| crystal | system | method | remark | result |
|---|---|---|---|---|
| tetragonal (P42/nmc) Hf0.5Zr0.5O2 with uncompensated vacancies on 3.12% of the O sites | stress-free, one quasi-random Hf16Zr16O62 cell | DFT-HSE06 | not checked against measurements | mean optical permittivity 4.97 |
| S grain-boundary diffusion in the Σ = 11 (113)[1-10] symmetric tilt GB of FCC Cu | - | RPBE | the same calculation in r2SCAN missed its lab check | migration barrier of the pair of substitutional S and a vacancy on Cu sites (along [1-10]) 0.69 eV; migration barrier of the pair of substitutional S and a vacancy on Cu sites (along [33-2]) 0.89 eV; migration barrier of the S interstitial or interstitialcy (along [1-10]) 0.96 eV; migration barrier of the S interstitial or interstitialcy (along [33-2]) 1.27 eV |
| bare RuAl(110) | surface Ru atom (bonded to H, 6 Al and 4 Ru, and to C and Pt of the adsorbate; 0.2 Å above the adsorbate-free surface's top heavy atom) beside intact adsorbed Pt(MeCp)Me3, coverage 1.00 per nm² | r2SCAN ΔSCF on r2SCAN+rVV10 geometries | its lab check passed, but had no case like this; partly dissociated, with a bond stretched by over 18%; its calibration, in a metal, may not carry over; at best metastable, as a reacted form is lower | core-level Ru 3d5/2 binding energy (from the Fermi level, calibrated to one measured line) 279.12 eV |
| amorphous In-Zn mixed oxide with a molar In-to-Zn ratio of 1:1 | In atom (bonded to 5 O at 2.07 to 2.29 Å), defect-free, quenched sample 4 | HSE06 on r2SCAN geometries | such values missed their lab check, which had only other elements; a learned potential made the glass | quadrupole coupling C_Q of ¹¹⁵In -198 MHz |
| SiMe4 adsorbed on bare Rh(111) | coverage 1.01 per nm², intact | r2SCAN+rVV10 | this method missed its lab check | adsorption energy (negative if bound) -0.65 eV |
| amorphous In-Ga-Zn oxide (In:Ga:Zn = 3:1:2) | Ga atom (bonded to 5 O; 3.14 Å from the defect) at an O vacancy (charge 0; the missing O was bonded to 2 In and 1 Ga; nearest metals In at 1.7 Å, In at 2.3 Å, Ga at 2.4 Å, Ga at 3.1 Å and Zn at 3.5 Å) | LAK on r2SCAN geometries | such values missed their lab check; a learned potential made the glass; it may ionize in a larger cell | quadrupole coupling C_Q of ⁷¹Ga -19.1 MHz |
| a free-standing (111) film of 5 cation layers cut from monoclinic (P21/c) Hf0.5Zr0.5O2 | Hf and Zr in alternate planes, with 2 × (O replaced by 2 F) on each face per 49 Å² cell | r2SCAN+rVV10 | not checked against measurements | mean cation Bader charge in cation layer 1 (counted from the face with the higher vacuum level) 2.69 e; mean cation Bader charge in cation layer 2 (counted from the face with the higher vacuum level) 2.66 e; mean cation Bader charge in cation layer 3 (counted from the face with the higher vacuum level) 2.66 e; mean cation Bader charge in cation layer 4 (counted from the face with the higher vacuum level) 2.66 e; mean cation Bader charge in cation layer 5 (counted from the face with the higher vacuum level) 2.69 e |
| the reaction NiI* → Ni* + I* on Al/Ni-terminated NiAl(110) | - | rev-vdW-DF2 | this method puts whole depositions too far uphill | reaction energy (each species adsorbed separately) 0.18 eV |